DFT results

Pd2TeSe3 [Pc, #7] | rev-vdW-DF2 | formation energy -0.27 eV per atom
TaB2 (tantalum diboride) [R-3m, #166] | PET-OMat-S (machine-learned potential) | formation energy -0.60 eV per atom; vs experimental value: TaB2 (hexagonal, P6/mmm): formation enthalpy = -209.3 kJ/mol
lead copper oxide (PbCuO2) [Cmmm, #65] | GGA-PBEsol | formation energy -0.72 eV per atom
WHf2C2N [Imm2, #44] | MS-PBEl (remark: doubtful: it includes the strain energy of another functional's geometry) | formation energy -0.79 eV per atom
Co4MgIn3 intermetallic [P4/mmm, #123] | r²SCAN | formation energy 0.24 eV per atom
Nb2IrGa3 intermetallic [R-3m, #166] | GGA-PBEsol | formation energy -0.43 eV per atom
V8Cr [I4/mmm] | HSE06 (remark: doubtful: it includes the strain energy of another functional's geometry) | formation energy 0.09 eV per atom
Ni3Cu2Al intermetallic [C2/m, #12] | GGA-PBEsol | formation energy -0.25 eV per atom